RbBeSb (space group P63/mmc) was studied in mBEEF, where its formation enthalpy equals -0.30 eV/atom. Within rMS-RPBEl, ScTi3Bi2P2 (space group P-6m2) (P3m1 order with 28% unlike pairs) (remark: doubtful: it includes the strain energy of another functional's geometry) is found to have a formation enthalpy of -0.84 eV/atom. Within MACE-MPA-0 (machine-learned potential), Ta4Co (space group I4/m) is found to have a formation enthalpy of -0.02 eV/atom. hexagonal niobium disilicide was studied in DFT (LDA), where its formation enthalpy equals -0.64 eV/atom. When it is measured, the formation enthalpy is -138 kJ/mol (298 K). Within DFT-PBEsol, HfTi2C2 (space group P63/mmc) is found to have a formation enthalpy of -0.76 eV/atom. Within DFT-r2SCAN, Mg2Y3Sn (space group P-3m1) is found to have a formation enthalpy of -0.40 eV/atom. Zn2Sn2GeO8 (space group C2/m) was studied in DFT-PBEsol, where its formation enthalpy equals -1.58 eV/atom. La2MnIr4As3 (space group P-4m2) was studied in DFT-r2SCAN (remark: not the ground state; doubtful), where its formation enthalpy equals -0.84 eV/atom. Within optB88-vdW, TeSe2 (space group C2) is found to have a formation enthalpy of -0.02 eV/atom. Al8AsP3Sb4 (space group C2) was studied in SOGGA11 (remark: doubtful: it includes the strain energy of another functional's geometry), where its formation enthalpy equals -0.45 eV/atom. Nb4Sn3 (space group I4/mmm) was studied in DFT-PBEsol, where its formation enthalpy equals -0.18 eV/atom. Within mBEEF, Na2Nb2Se3Te (space group P3m1) is found to have a formation enthalpy of -0.96 eV/atom. Within DFT-HSE06, YNiAg (space group Pmma) (remark: doubtful: it includes the strain energy of another functional's geometry) is found to have a formation enthalpy of -0.30 eV/atom. Within TM, MnPd2 (space group Pnma) (remark: doubtful: it includes the strain energy of another functional's geometry) is found to have a formation enthalpy of -0.27 eV/atom. CdSb2 (space group P-3m1) was studied in PET-MAD-S 1.6 (machine-learned potential), where its formation enthalpy equals 0.04 eV/atom. Within DFT-HSE06, TiRu6Si5 (space group Cmmm) is found to have a formation enthalpy of -0.94 eV/atom.